| crystal | space group | system | measured | functional | result |
|---|---|---|---|---|---|
| O6 Si2 Sn1 | C2 | P_{O} defect (site 2 of 3), substituted fraction x = 1/24 | - | r2SCANh | theoretical width of the largest electronic gap close to EF 2.748 eV; theoretical energy separation between the highest filled and lowest empty states 2.748 eV; net spin magnetization integrated over the cell 1 μ_B; maximum spin magnetic moment on a single atom 0.408 μ_B |
| wurtzite ZnS | P63mc | (10-10) surface, 10.0 Å film | bulk ZnS (2H, P63mc): band gap = 3.91 eV (2 K, gap at Gamma) | PBE0@PBE | theoretical band-gap energy 4.1 eV |
| NaCu4Sb2 | R-3m | - | - | r²SCAN | DOS near EF (about ±0.2 eV) 0.243 states/eV per atom |
| zinc blende Sn0.5Ge0.5 | - | - | - | AM05 | average volume per atom 29 Å³ per atom |
| ordered K0.5Rb0.5Au | Fm-3m | (110) facet, slab thickness = 11.6 Å | - | PET-MAD-S 1.6 (machine-learned potential) | γ_surf 0.2 J m-2 |
| ordered W0.5Mo0.5Se0.5Te1.5 | P3m1 | Vac_{Te}^0 defect (site 1 of 3), relative to the pure elements, supercell of 24 atoms | - | optB88-vdW | formation energy 2.7 eV |
| cobalt monoboride | Pnma | (001) facet, slab thickness = 7.8 Å | - | LDA | work function Φ 5.3 eV |
| Ag1 Al3 | Cmmm | - | - | r²SCAN | lattice constant a 5.643 Å; unit cell dimension b 8.106 Å; c-axis length 2.850 Å |
| wurtzite boron monophosphide | - | (10-10) facet, slab thickness = 13.8 Å | - | GGA-PBEsol | electron affinity (EA) 4.5 eV |
| Ge1 Ir3 Si2 Ti3 | P3 | Ir_{Si}^0 defect (next to 6 Ir and 3 Ti), supercell size: 27 atoms | - | GGA-PBEsol | DOS near EF (about ±0.4 eV) 0.592 states/eV per atom |
| C1 Ge1 Si1 Sn1 | R3m | - | - | GGA-PBEsol | average volume per atom 18 Å³ per atom |
| ordered Ga0.5Al0.5P | Pmc21 | (010) facet, slab thickness = 20.2 Å | - | r²SCAN | electron affinity (EA) 4.1 eV |